Simulation summary

We ran r2SCAN on Fe2Pt3Co2 (C2/m) and found that its D(E) averaged from about 0.2 eV below to about 0.2 eV above EF is 0.765 states/eV per atom, its spin polarisation in the vicinity of the Fermi level is -63.85 % and its highest spin moment of any atom is 3.166 μ_B.
We ran PBEsol on Bi2RuTiO6 (C2/m) and found that its D(E) averaged from about 0.2 eV below to about 0.2 eV above EF is 0.387 states/eV per atom.
When Ta2IrCo3Ni2 (Cmmm) is calculated with mBEEF, the D(E) averaged from about 0.2 eV below to about 0.2 eV above EF is 0.284 states/eV per atom, the spin polarisation in the vicinity of the Fermi level is -75.09 % and the highest spin moment of any atom is 0.819 μ_B.
We ran LDA on ZrNbO4 (R-3m) and found that its D(E) averaged from about 0.2 eV below to about 0.2 eV above EF is 1.033 states/eV per atom.
When VS2 (vanadium(IV) sulfide) (Fmm2) is calculated with rev-vdW-DF2, the D(E) averaged from about 0.2 eV below to about 0.2 eV above EF is 0.636 states/eV per atom, the mean Fermi velocity ⟨vF⟩ is 1.948 10⁵ m/s, the spin polarisation in the vicinity of the Fermi level is -36.19 % and the highest spin moment of any atom is 0.658 μ_B.
We ran SCAN on CaAgBi (P-6m2) and found that its D(E) averaged from about 0.2 eV below to about 0.2 eV above EF is 0.187 states/eV per atom.
When α-TiCu4 (biaxial ε∥ = +4.5%, (001) plane) is calculated with mBEEF, the D(E) averaged from about 0.2 eV below to about 0.2 eV above EF is 0.391 states/eV per atom.
When PtCu6In (P-6m2) (at 2.5 GPa) is calculated with r2SCAN, the D(E) averaged from about 0.2 eV below to about 0.2 eV above EF is 0.325 states/eV per atom.
We ran HSE06 on Fe4PtPdNi2 (Cmmm) (at 5 GPa) and found that its D(E) averaged from about 0.2 eV below to about 0.2 eV above EF is 0.417 states/eV per atom, its spin polarisation in the vicinity of the Fermi level is -55.43 % and its highest spin moment of any atom is 3.281 μ_B.
We ran PBEsol on RuCo4NiGa2 (R-3m) (in the RuCo4NiAl2 lattice) and found that its D(E) averaged from about 0.2 eV below to about 0.2 eV above EF is 0.837 states/eV per atom, its spin polarisation in the vicinity of the Fermi level is -44.35 % and its highest spin moment of any atom is 1.303 μ_B.
When ZrPt2Se4Te2 (Cm) is calculated with vdW-DF-C09, the D(E) averaged from about 0.2 eV below to about 0.2 eV above EF is 0.202 states/eV per atom.
We ran SOGGA on B19 TiPd (Pmma) (+0.5% uniaxial strain along [001]) and found that its D(E) averaged from about 0.2 eV below to about 0.2 eV above EF is 1.162 states/eV per atom, its mean Fermi velocity ⟨vF⟩ is 2.986 10⁵ m/s, its energy relative to the unstrained structure is 0.117 meV atom⁻¹ and its uniaxial stress σ (positive in tension) is 0.960 GPa.
We ran PBEsol on Eu2BiSb2 (Immm) and found that its D(E) averaged from about 0.2 eV below to about 0.2 eV above EF is 1.986 states/eV per atom, its spin polarisation in the vicinity of the Fermi level is 82.72 % and its highest spin moment of any atom is 6.522 μ_B.
We ran HSE06 on MnAl (manganese aluminum) (Pm-3m) (biaxial ε∥ = +0.5%, (110) plane) and found that its D(E) averaged from about 0.2 eV below to about 0.2 eV above EF is 0.299 states/eV per atom, its spin polarisation in the vicinity of the Fermi level is -45.40 % and its highest spin moment of any atom is 3.761 μ_B. When unstrained MnAl (τ, P4/mmm) is measured, the ordered moment is 1.94 μB (for Mn).
When Ti2Ru7 (Fmmm) ([001] axis strained uniaxially by +1%) is calculated with r2SCAN, the D(E) averaged from about 0.2 eV below to about 0.2 eV above EF is 1.209 states/eV per atom, the energy relative to the unstrained structure is 1.016 meV atom⁻¹ and the uniaxial stress σ (positive in tension) is 2.089 GPa.
When Ga2S2Te (R-3m) (biaxial ε∥ = -2%, (0001) plane) is calculated with r2SCAN+D3(BJ), the D(E) averaged from about 0.2 eV below to about 0.2 eV above EF is 0.218 states/eV per atom, the energy relative to the unstrained structure is 9.372 meV atom⁻¹ and the direction-averaged in-plane stress σip (positive for tension) is -3.542 GPa.
When NiAs-type ScTe (P63/mmc) (-2.4% uniaxial strain along [11-20], other dimensions held) is calculated with PBEsol, the D(E) averaged from about 0.2 eV below to about 0.2 eV above EF is 0.789 states/eV per atom, the energy relative to the unstrained structure is 4.963 meV atom⁻¹ and the uniaxial stress σ (positive in tension) is -2.615 GPa.
We ran TM on V (vanadium metal) (Im-3m) ((111) biaxial strain, ε∥ = +2%, ε⊥ = 0) and found that its D(E) averaged from about 0.2 eV below to about 0.2 eV above EF is 1.855 states/eV per atom, its mean Fermi velocity ⟨vF⟩ is 3.745 10⁵ m/s, its energy relative to the unstrained structure is 12.57 meV atom⁻¹ and its direction-averaged in-plane stress σip (positive for tension) is 7.757 GPa.
When AgCu3Al6 (P3m1) is calculated with HSE06, the D(E) averaged from about 0.2 eV below to about 0.2 eV above EF is 0.217 states/eV per atom.
We ran rev-vdW-DF2 on Ba2MgCd4Al3 (P-4m2) and found that its D(E) averaged from about 0.2 eV below to about 0.2 eV above EF is 0.581 states/eV per atom.
When YGe3 (Cmcm) is calculated with r2SCAN+D3(BJ)-ATM, the D(E) averaged from about 0.2 eV below to about 0.2 eV above EF is 0.285 states/eV per atom.
When tetragonal chromium monoboride (at 10 GPa) is calculated with PBEsol, the D(E) averaged from about 0.2 eV below to about 0.2 eV above EF is 0.503 states/eV per atom.
When Zr8Mo (I4/mmm) is calculated with r2SCAN, the D(E) averaged from about 0.2 eV below to about 0.2 eV above EF is 1.522 states/eV per atom.
When ZrSnSe2Te2 (P-3m1) is calculated with v2-sregTM, the D(E) averaged from about 0.2 eV below to about 0.2 eV above EF is 0.264 states/eV per atom.
We ran HSE06 on PbHgSTe (I-4m2) and found that its D(E) averaged from about 0.2 eV below to about 0.2 eV above EF is 0.170 states/eV per atom.
When LaLu2Co2B2O3 (I4/mmm) is calculated with SOGGA, the D(E) averaged from about 0.2 eV below to about 0.2 eV above EF is 0.291 states/eV per atom.
When CaMgCo2Si2 (P-3m1) is calculated with r2SCAN, the D(E) averaged from about 0.2 eV below to about 0.2 eV above EF is 0.334 states/eV per atom, the spin polarisation in the vicinity of the Fermi level is 26.97 % and the highest spin moment of any atom is 0.623 μ_B.
When IrPt2PdSi4 (Pm) ([001] axis strained uniaxially by -2.4%) is calculated with r2SCAN+rVV10, the D(E) averaged from about 0.2 eV below to about 0.2 eV above EF is 0.213 states/eV per atom.
When NiSi (nickel monosilicide) (C2/m) is calculated with BEEF-vdW, the D(E) averaged from about 0.2 eV below to about 0.2 eV above EF is 0.338 states/eV per atom.
We ran r2SCAN on Pt4Al (I4/m) and found that its D(E) averaged from about 0.2 eV below to about 0.2 eV above EF is 1.010 states/eV per atom.
When WGe2 (tungsten digermanide) (Fddd) (in the TiGe2 lattice) is calculated with r2SCAN-L, the D(E) averaged from about 0.2 eV below to about 0.2 eV above EF is 0.405 states/eV per atom.
We ran HSE06 on CaCuTe2 (P4/mmm) and found that its D(E) averaged from about 0.2 eV below to about 0.2 eV above EF is 0.441 states/eV per atom and its mean Fermi velocity ⟨vF⟩ is 6.279 10⁵ m/s.